## Ta2Mo(110) surface [I4/mmm], 9.1 Å thick film
hybrid DFT (HSE06) results
electron work function: 4.80 eV

## V4Rh(001) surface [C2/m], 15.7 Å thick film
hybrid DFT (HSE06) results
electron work function: 3.86 eV

## CoNi3(10-10) surface [R-3m], 5.6 Å thick film
DFT-PBEsol results
electron work function: 4.87 eV

## FePt5Zn4(101) surface [P4/mmm], 11.1 Å thick film
hybrid DFT (HSE06) results
electron work function: 4.24 eV

## Ba2Au2SnAs(11-20) surface [P-6m2], 9.2 Å thick film
r²SCAN+SOC results
electron work function: 3.38 eV

## RuCo4Ni2 [I4mm], (100) surface, 3.8 Å film
DFT (r2SCAN) results
remark: doubtful
electron work function: 4.24 eV

## indium(I) selenide (In2Se) [Cmcm], (001) slab, 9.0 Å thick film
hybrid DFT (HSE06) results
electron work function: 3.88 eV

## Zn3Al(11-20) surface [R-3m], 4.2 Å thick film
DFT (r2SCAN) results
electron work function: 4.34 eV

## TaW3Si8 [C2/m], (001) surface, 11.9 Å film
DFT-PBEsol results
electron work function: 4.38 eV

## Ti3VC2N2(010) surface [C2/m], 6.0 Å thick film
DFT-PBEsol results
electron work function: 3.86 eV

## Ti6N5 [C2/m], (110) surface, 12.8 Å film
DFT-PBEsol results
electron work function: 3.29 eV

## Hf4Rh3Zn(100) surface [I4/mmm], 11.6 Å thick film
hybrid DFT (HSE06) results
remark: doubtful: the cells may differ in a second way, such as a distortion that only some of them made, so their differences needn't come from the stated change
electron work function: 4.12 eV

## WNi3Zn2(101) surface [P4/mmm], 5.1 Å thick film
DFT (r2SCAN) results
electron work function: 4.37 eV

## Y3Ir2NiAl3(10-10) surface [P-62m], 12.0 Å thick film
DFT-PBEsol results
electron work function: 3.14 eV

## HgZnO2 [R-3m], (10-10) surface, 3.7 Å film
DFT (r2SCAN) results
electron work function: 5.23 eV

## Sc2RuZn2(110) surface [I4/mmm], 4.5 Å thick film
HISS results
electron work function: 4.19 eV

## BaAg5Ga2 [Immm], (010) surface, 11.3 Å film
DFT (r2SCAN) results
electron work function: 3.55 eV

## ZrTa2Al4(101) surface [I4/mmm], 8.4 Å thick film
DFT (LDA) results
electron work function: 4.62 eV

## La2Ni2Zn [Immm], (100) surface, 6.5 Å film
DFT (r2SCAN) results
electron work function: 2.74 eV

## HfZr2C3(10-10) surface [P-3m1], 8.5 Å thick film
TM results
electron work function: 3.62 eV

## Pd3In(100) surface [Pmmn], 9.2 Å thick film
mBEEF results
electron work function: 4.83 eV

## ZrAgAl(11-20) surface [P-6m2], 11.2 Å thick film
r²SCAN+rVV10+SOC results
electron work function: 4.36 eV

## ZrCuGa(010) surface [Pnma], 6.2 Å thick film
hybrid DFT (HSE06) results
electron work function: 4.36 eV

## Ru2CoAl3(10-10) surface [P-3m1], 10.8 Å thick film
SOGGA results
electron work function: 4.51 eV

## Hf2WSi2(100) surface [P4/mbm], 16.5 Å thick film
MS-PBEl results
electron work function: 4.00 eV

## chromium dinitride (CrN2) [P-6m2], (11-20) slab, 9.4 Å thick film
DFT (r2SCAN) results
remark: doubtful
electron work function: 3.28 eV

## Hf3TiS4Se4, Nb substituting for Hf (site 2 of 3) in a sheet, 1 in 9
r²SCAN+D3(BJ) results
electron work function: 5.38 eV

## Ni3Au2CuSn6 [P-31m], (10-10) surface, 18.3 Å film
N12 results
electron work function: 4.18 eV

## Pt7Ag6(10-11) surface [R-3m], 13.5 Å thick film
DFT (r2SCAN) results
electron work function: 4.74 eV

## LaNi2Ga, (10-10) slab, roughly 11 angstroms thick, using the ordered phase's crystallographic axes
DFT-PBEsol results
electron work function: 3.52 eV

## SrRhZn [P4/nmm], (100) surface, 11.2 Å film
TM results
electron work function: 3.01 eV

## TiNb2Ge6(001) surface [C222], 20.3 Å thick film
r²SCAN+SOC results
electron work function: 4.17 eV